Calculated properties

According to r²SCAN, CrInS₄Zn (Imma) has a band centre from the valence band top (filled shells, Cr 3d) of -1.98 eV, an electrons per atom (filled shells, S 3p) of 4.8 and a band centre from the valence band top (filled shells, S 3p) of -2.55 eV.
According to r2SCAN+rVV10, Sn4TeS3 (Pmn21) has a band centre from the valence band top (filled shells, Te 5p) of -3.13 eV, an electrons per atom (filled shells, S 3p) of 4.6 and a band centre from the valence band top (filled shells, S 3p) of -3.57 eV.